First-principles data

## tetragonal B2MnTa2 [No. 127]
DFT (r2SCAN) results
formation enthalpy: -0.70 eV per atom

## MgAl2GeN4 [I-42m]
hybrid DFT (HSE06) results
formation enthalpy: -1.03 eV per atom

## trigonal BaSn2 [No. 164]
DFT (r2SCAN) results
formation enthalpy: -0.70 eV per atom

## orthorhombic O16SiZr7 [No. 44], spin polarisation off
DFT (r2SCAN) results
formation enthalpy: -3.51 eV per atom

## orthorhombic Al3Pd5 [No. 55]
DFT (r2SCAN) results
formation enthalpy: -0.85 eV per atom

## SrHfP2 [R-3m]
hybrid DFT (HSE06) results
formation enthalpy: -1.35 eV per atom

## tetragonal As2Ni7Sb [No. 139]
r2SCAN+rVV10 results
formation enthalpy: -0.19 eV per atom

## monoclinic Ca2SiZn [No. 11]
DFT (r2SCAN) results
formation enthalpy: -0.46 eV per atom